Crystal & Symmetry & System & Theory & Remark & Result \\
\hline
MnInO₃ & P6₃/mmc & - & PBEsol & not the ground state; doubtful & spin polarization P close to the Fermi level -2.60 % \\
ordered CuIn₀.₅Al₀.₅O₂ & P3̄m1 & - & PBE+D3 & doubtful & hole effective mass (harmonic mean over directions) 1.212 m₀ \\
Fe₂MoB₄ & Immm & - & WC & doubtful: it includes the strain energy of another functional's geometry & formation enthalpy -0.5 eV atom⁻¹ \\
Re₂YSiC & Cmcm & - & revTPSS & - & density of states N(E) averaged over approximately E_F ± 0.4 eV 0.503 states/eV per atom \\
CoNaO₂ & Pmmn & (010) surface plane, 4.3 Å film & PBEsol & - & magnetic moment per atom 0.5 μ_B/atom \\
W2Ta & P-3m1 & Re substituting for Ta, 1 in 9 & PBE & - & lattice parameter a 4.543 Å; lattice constant c 2.786 Å; mean distance between the dopant and its 8 nearest neighbours 2.764 Å; relative change in volume per atom -0.746 % \\
YLu₂N₃ & Immm & - & PBE & - & mean atomic volume 14 Å³/atom \\
Na3Ag2Cl5 & Immm & - & HSE06 & - & calculated largest energy gap near the Fermi level 3.517 eV; calculated HOMO-LUMO gap 3.517 eV \\